## CaPdAu in C2/m, Cd substituting for Au, 1 in 12
DFT-PBEsol results
density of states within about 0.4 eV of the Fermi energy: 0.362 states/eV per atom

## La$_5$Sn$_3$I in P6$_3$/mcm, substitutional selenium on the iodine site, substitution level 1/4
DFT-r2SCAN results
density of states within about 0.4 eV of the Fermi energy: 0.763 states/eV per atom

## GaAl3PSb3 in R3m
optB88-vdW results
density of states within about 0.4 eV of the Fermi energy: 0.064 states/eV per atom

## CaNi$_4$AsP$_2$ in P4/mmm
vdW-DF3-opt1 results
density of states within about 0.4 eV of the Fermi energy: 0.638 states/eV per atom

## WCu$_4$ in Pm, neutral copper-on-tungsten antisite (14-fold site), 30 atoms per supercell
DFT-HSE06 results
density of states within about 0.4 eV of the Fermi energy: 0.401 states/eV per atom

## Ti$_5$Ta$_2$Pd in Fmm2, neutral oxygen in an interstitial position, 32 atoms per supercell
DFT-PBEsol results
density of states within about 0.4 eV of the Fermi energy: 1.264 states/eV per atom

## La$_2$CoSi in R3m
DFT-HSE06 results
density of states within about 0.4 eV of the Fermi energy: 0.778 states/eV per atom

## Ca$_3$Pd$_2$Ga$_3$Ge in P31m
rev-vdW-DF2 results
density of states within about 0.4 eV of the Fermi energy: 0.399 states/eV per atom